1. trigonal TaNb₂VN₄ (P3m1, no. 156), neutral Nb-site vacancy (v_{Nb}) (site 2 of 2), calculated in a cell of 32 atoms: hybrid DFT (HSE06) density of states within about 0.4 eV of the Fermi level 0.160 states/eV per atom
2. orthorhombic SrLaIr₂Ge₄ (Amm2, no. 38): DFT (PBEsol) bulk modulus 103 GPa
3. Ga3Al10Zn2P6As9 (Cm), far pair: hybrid DFT (HSE06) (remark: doubtful: it includes the strain energy of another functional's geometry) interaction energy of the pair (negative for attraction) -0.090 eV
4. tetragonal aluminium antimonide (AlSb) (P4₂/mnm, no. 136), (0 0 1) surface plane, 10.9 Å thick film: HISS+SOC electron affinity 3.97 eV; vs experiment: AlSb (F-43m): electron affinity 3.64 eV
5. monoclinic K₂CaSn₂S₄ (C2/m, no. 12): DFT (r2SCAN) electron effective mass 0.46 electron masses
6. tetragonal La₃Cu (P4/mmm, no. 123): hybrid DFT (HSE06) density of states within about 0.2 eV of the Fermi level 1.159 states/eV per atom, mean Fermi velocity 3.976 10⁵ m/s
7. MgBiO3 (R-3), (11-20) surface, 8.4 Å film: HISS+SOC computed smallest direct gap 2.741 eV
8. monoclinic ordered Hf₀.₅ZrTi₀.₅S₃O (C2, no. 5): rMS-RPBEl (remark: doubtful: the cell and its end members may not have kept one structure) energy of mixing from HfZr2TiO8 and HfZr2TiS8 in the C222 structure 177.6 meV/atom
9. trigonal Pt₂ZnGa₂ (P3̄m1, no. 164), substitutional Ag impurity at the Zn site (Ag_{Zn}), sublattice concentration 1/6: WC density of states within about 0.4 eV of the Fermi level 0.321 states/eV per atom
10. tetragonal W₃B₂ (P4/mbm, no. 127), (1 0 1) surface plane, 9.7 Å thick film: PET-MAD-S 1.6 (machine-learned potential) surface energy 3.48 J/m²
11. monoclinic Pd₃Au₄Cu (C2/m, no. 12): vdW-DF3-opt1 (remark: doubtful: it includes the strain energy of another functional's geometry) formation energy -0.09 eV per atom
12. monoclinic lanthanum pyrosilicate (La₂Si₂O₇) (C2/m, no. 12), (1 1 0) surface plane, 5.7 Å thick film: DFT (r2SCAN) ionization energy 5.50 eV
13. Ta5Mo (C2/m), Sc substituting for Ta (site 3 of 3), 1 in 20: HSEsol density of states within about 0.4 eV of the Fermi level 0.811 states/eV per atom
14. monoclinic Hf₂Sn₃S₉Se (Cm, no. 8), two-dimensional crystal, 2 layers thick: HSE06+D3(BJ) ionization energy 6.90 eV
15. Y5C (R-3m), N substituting for C, 1 in 4: hybrid DFT (HSE06) substitution energy -2.40 eV
16. Pb2CdSeTe2 (C2/m), (110) surface, 12.5 Å film: DFT (PBEsol) ionization energy 4.80 eV
17. orthorhombic MgAuAg₃ (Cmcm, no. 63), (0 1 0) surface plane, 10.4 Å thick film: EAM (force field) surface energy 0.98 J/m²
18. tetragonal CaCo₂SiGe (I4mm, no. 107): DFT (r2SCAN) density of states within about 0.4 eV of the Fermi level 0.442 states/eV per atom
19. Pt3In (P63/mmc), neutral Pt-on-In antisite, 24-atom cell: DFT (r2SCAN) mean outward shift of the defect site's first shell of neighbours -0.028 Å, largest shift of a host atom 0.054 Å
20. kesterite copper zinc tin selenide (I4̄, no. 82), substitutional Li impurity at the Cu site (Li_{Cu}) (site 1 of 2), sublattice concentration 1/8: r2SCAN+D3(BJ) substitution energy -1.93 eV
21. Ru₂Co₃, (001)-oriented film, roughly 13 Å in thickness, a {110} face of the cubic parent, outermost ruthenium substituted with iridium: v2-sregTM computed band gap 0.00 eV
22. cubic monocalcium silicate perovskite (Pm3̄m, no. 221), substitutional Ru impurity at the Si site (Ru_{Si}), sublattice concentration 1/7: DD-PBE0 (remark: doubtful: the run may have ended in a false, metastable or unconverged electronic or spin state) computed widest gap near the Fermi level 1.966 eV, computed gap between filled and empty levels 0.000 eV
23. trigonal Ba₃Se₂Po (P3̄m1, no. 164): DFT (PBEsol) elastic Debye temperature 185.7 K
24. monoclinic ordered Hf₀.₅Ti₀.₅SSe (C2/m, no. 12), neutral S-site vacancy (V_{S}), calculated in a cell of 36 atoms: optB88-vdW computed widest gap near the Fermi level 0.388 eV, computed gap between filled and empty levels 0.000 eV
25. cubic PdNiSb (F4̄3m, no. 216), (1 1 0) surface plane, 4.1 Å thick film: HISS (remark: doubtful: it includes the strain energy of another functional's geometry) surface energy 1.15 J/m²
26. SrCu2O3 (Cmmm), Br substituting for O (6-fold site), 1 in 18: DFT (PBEsol) substitution energy 3.10 eV
27. Sn6GeSi5 (Pm), Sb substituting for Sn (site 3 of 6), 1 in 12: DFT (PBEsol) substitution energy 0.31 eV
28. monoclinic Sn₃Si₃CGe₅ (Cm, no. 8): DFT (r2SCAN) lattice constant a 13.22 Å, lattice constant b 3.994 Å, lattice constant c 11.30 Å
29. monoclinic Bi₃SbSe₂Te₄ (Cm, no. 8): MGGAC computed band gap 1.10 eV
30. zinc metagermanate ilmenite: hybrid DFT (HSE06) computed smallest direct gap 4.631 eV
31. monoclinic MoVS₃Se (Cm, no. 8): HSEsol computed band gap 0.00 eV
32. 4H-germanium (P6₃/mmc, no. 194), substitutional Te dopant (Te_{Ge}) (site 2 of 2), sublattice concentration 1/72: DFT (r2SCAN) lattice constant a 4.037 Å, lattice constant c 13.16 Å, mean distance from the doped site to its 4 nearest neighbours 2.740 Å, change in volume per atom 1.874 %